Calculated properties

Calculations on rutile NbO2 (space group P42/mnm) with DFT (r2SCAN) yield a density of states within about 0.2 eV of the Fermi energy of 0.472 states/eV per atom.